DFT results

m-HfO2(001), clean surface, etch step *HfF2 + HF(g) → *HfF2-F + H (on 1 O), where F is shared with Hf (HF splitting its H-F bond; once the site has reacted with 2 HF), surface unit cell of 1.06 nm² by HSE06-D3(BJ)//r2SCAN+rVV10 (remark: not checked against measurements; other bonds change too; the surface is metastable, as it has a lower form) => energy of the same dissociation (from the separated reactants to its lowest product found, which may be bonded otherwise than in the equation) -1.47 eV